Calculated properties

the P_Si–H complex near the Si(001)/Si4O5N2 interface (3.5 Å into the Si from interface 1) was studied in TASK (remark: one site in one model; a metastable level in HSE06; its depth differs with its charge; the same calculation in HSE06 missed its lab check), where its ε(+2/+1) − E_VBM, Si equals 0.59 eV.